ordered Mg0.25Zn0.75Se (P-43m), Ru_i center, ordered alloy / DFT-r2SCAN / distance from the Ru atom to its nearest neighbour, Zn (charge +2): 2.70 Å / distance from the Ru atom to its nearest neighbour, Zn (charge +1): 2.62 Å / distance from the Ru atom to its nearest neighbour, Zn (charge 0): 2.55 Å